| compound | space group | system | method | remark | result |
|---|---|---|---|---|---|
| rhombohedral MnC₂O₆ | No. 148 | sheet, 1 layer | HSE06 hybrid DFT | - | calculated band gap E_g 3.34 eV |
| TiZnGa | P63/mmc | Cd substituting for Zn, 25% Cd | DFT-LDA | doubtful: the average over energy may be far from the value at the Fermi level itself, and can even change the other way | N(E) within ~0.4 eV of E_F 0.544 states/eV per atom |